{"compound": "orthorhombic CuAgSrBaO4", "space_group": "Pmmm", "method": "SevenNet-0 (machine-learned potential)", "formation enthalpy [eV per atom]": -1.6}
{"compound": "Cu5Pd6Ta", "system": "(010) thin film, about 12 Å thick ({110} on the underlying tetragonal axes)", "method": "DFT (LDA)", "vacuum work function [eV]": 4.9}
{"compound": "orthorhombic AlGa3Sb4", "space_group": "Amm2", "method": "DFT-r2SCAN", "calculated energy band gap [eV]": 0.5}
{"compound": "tetragonal RbClF(001) slab", "space_group": "I4/mmm", "system": "9.2 Å film", "method": "DFT-PBEsol", "ionization potential (IP) [eV]": 5.9}